Computed values

| Formula | System | Theory | Remark | log10 A (s⁻¹), reaction from the adsorbed state, 250 °C | log10 of the first-order rate constant for reaction of the adsorbed species, in s⁻¹, at 250 °C |
|---|---|---|---|---|---|
| a-SiO2 (4.1 OH/nm²) | reaction [C2H3O2]* + Hf(NEtMe)4 → NEtMe* + [C2H3O2]Hf(NEtMe)3 (Hf(NEtMe)4 = tetrakis(ethylmethylamido)hafnium) at a full inhibitor layer of acetic acid (bound by AcOH + OH* → C2H3O2* + H2O; 3.4 per nm²), less one molecule per cell,, 1.45 nm² slab cell, gas phase at 10 Pa | transition-state theory on r²SCAN+rVV10 | not checked against measurements; from a constrained structure, not a true saddle; one patch of a glass that a learned potential made; the slab has a lower form; with estimated vibrations | 13.1 | 6.8 |